Calculated properties

Crystal  System  Functional  Remark  Result
initially bare wurtzite ZnO(10-10), after adsorbing 0.7 HBr per nm²  reaction HBr(g) → HBr(surface, split or whole), 1.34 nm² cell  rev-vdW-DF2//r²SCAN+rVV10  not checked against measurements  mean energy change of the reaction on going from zero to this coverage -2.18 eV
initially bare Mo(100), after adsorbing 10.1 S per nm²  reaction 1/2 S2(g) → S(surface), 0.79 nm² cell  RPBE//r²SCAN+rVV10  r2SCAN+rVV10 missed its lab check; r2SCAN+rVV10's magnetism here may be an artefact  mean energy change of the reaction on going from zero to this coverage -2.97 eV; mean ΔE_rxn from 7.6 nm⁻² up to this coverage -2.41 eV
Si(100)-(2×1):H,OH (one OH and one H per dimer, every OH on the same side of the row) after substituting Cl for 2.5 OH per nm²  reaction OH(surface) + 1/2 Cl2(g) → Cl(surface) + 1/2 O2(g) + 1/2 H2(g), periodic surface cell, 1.18 nm² in area  r²SCAN+rVV10  this method missed its lab check on metals  mean energy change of the reaction on going from zero to this coverage 1.33 eV
hydroxylated α-Al2O3(0001), with 15.3 bridging OH per nm², after replacing 15.3 OH per nm² by Cl  reaction OH(surface) + 1/2 Cl2(g) → Cl(surface) + 1/2 O2(g) + 1/2 H2(g), 1.37 nm² cell  r²SCAN+rVV10  not checked against measurements; a rebuilt layer, which a real surface needn't reach  mean energy change of the reaction on going from zero to this coverage 2.14 eV
restructured bare (010) surface of β-Ga2O3 following adsorption of 2.9 hydrogen atoms per square nanometer  reaction 1/2 H2(g) → H(surface), periodic surface cell, 1.37 nm² in area  r²SCAN+rVV10  not checked against measurements; a rebuilt layer, which a real surface needn't reach  mean energy change of the reaction on going from zero to this coverage -0.70 eV
copper (111) surface, bare before adsorption, with 1.5 × 10¹⁴ Cl atoms/cm² adsorbed  reaction Cl(g) → Cl(surface), periodic surface cell, 0.66 nm² in area  rev-vdW-DF2//r²SCAN+rVV10  r2SCAN+rVV10 missed its lab check  mean energy change of the reaction on going from zero to this coverage -3.33 eV
initially bare TiN(111), ending in Ti, after replacing 6.5 N per nm² by 3 Cl each  reaction N(surface) + 3 HCl(g) → 3 Cl(surface) + NH3(g), periodic surface cell, 0.93 nm² in area  r²SCAN+rVV10  not checked against measurements; a rebuilt layer, which a real surface needn't reach; r2SCAN+rVV10's magnetism here may be an artefact; the slab may be too thin  mean energy change of the reaction on going from zero to this coverage -2.86 eV; mean ΔE_rxn from 3.2 nm⁻² up to this coverage 0.13 eV
aluminum (110) surface, bare before adsorption, with 13.3 × 10¹⁴ S atoms/cm² adsorbed  reaction S(g) → S(surface), periodic surface cell, 0.90 nm² in area  RPBE//r²SCAN+rVV10  r2SCAN+rVV10 missed its lab check; a rebuilt layer, which a real surface needn't reach  mean energy change of the reaction on going from zero to this coverage -4.53 eV
rearranged OH-bearing amorphous SiO2 surface at an adsorbed HF coverage of 5.5 nm⁻²  reaction HF(g) → HF(surface, split or whole), periodic surface cell, 1.45 nm² in area  RPA@PBEsol//r²SCAN+rVV10  not checked against measurements; a rebuilt layer, which a real surface needn't reach; one patch of a glass that a learned potential made  mean energy change of the reaction on going from zero to this coverage -0.74 eV
GaN(0001) with a mixed termination of 75% Ga–OH and 25% Ga–H2O, after F replaces 5.7 × 10¹⁴ OH per cm²  reaction OH(surface) + 1/2 F2(g) → F(surface) + 1/2 O2(g) + 1/2 H2(g), periodic surface cell, 1.05 nm² in area  rev-vdW-DF2//r²SCAN+rVV10  not checked against measurements; the polar slab has an unscreened field; the starting surface has a lower form  mean energy change of the reaction on going from zero to this coverage -0.52 eV
amorphous HfO2 surface with a starting OH density of 6.7 nm⁻², of which 6.7 nm⁻² has been replaced by chlorine  reaction OH(surface) + 1/2 Cl2(g) → Cl(surface) + 1/2 O2(g) + 1/2 H2(g), periodic surface cell, 1.20 nm² in area  HSE06//r²SCAN+rVV10  not checked against measurements; a rebuilt layer, which a real surface needn't reach; one patch of a glass that a learned potential made  mean energy change of the reaction on going from zero to this coverage 1.56 eV
iridium (111) surface, bare before adsorption, with 11.8 × 10¹⁴ S atoms/cm² adsorbed  reaction H2S(g) → S(surface) + H2(g), periodic surface cell, 0.76 nm² in area  RPBE//r²SCAN+rVV10  r2SCAN+rVV10 missed its lab check; a rebuilt layer, which a real surface needn't reach  mean energy change of the reaction on going from zero to this coverage -0.45 eV
silver (111) surface, bare before adsorption, with 6.9 × 10¹⁴ Cl atoms/cm² adsorbed  reaction 1/2 Cl2(g) → Cl(surface), periodic surface cell, 0.86 nm² in area  RPBE//r²SCAN+rVV10  r2SCAN+rVV10 missed its lab check  mean energy change of the reaction on going from zero to this coverage -1.02 eV; mean ΔE_rxn from 4.6 nm⁻² up to this coverage -0.57 eV
InP(110) + 16.3 Cl/nm² (adsorbed on the bare surface)  reaction HCl(g) → Cl(surface) + 1/2 H2(g), periodic surface cell, 1.47 nm² in area  rev-vdW-DF2//r²SCAN+rVV10  r2SCAN+rVV10 missed its lab check on metals; a rebuilt layer, which a real surface needn't reach  mean energy change of the reaction on going from zero to this coverage -0.60 eV
initially bare β-Si3N4(10-10) surface after substitution of 3 Cl for each of 3.0 N atoms per nm²  reaction N(surface) + 3/2 Cl2(g) → 3 Cl(surface) + 1/2 N2(g), periodic surface cell, 1.32 nm² in area  RPBE//r²SCAN+rVV10  not checked against measurements; a rebuilt layer, which a real surface needn't reach; this coverage is unstable against its neighbours, or a lower structure was missed  mean energy change of the reaction on going from zero to this coverage -5.79 eV
originally unterminated anatase TiO2(101) in which 0.9 oxygen atoms per nm² have each been exchanged for 2 chlorine  reaction O(surface) + Cl2(g) → 2 Cl(surface) + 1/2 O2(g), periodic surface cell, 1.16 nm² in area  r²SCAN+rVV10  not checked against measurements  mean energy change of the reaction on going from zero to this coverage -0.46 eV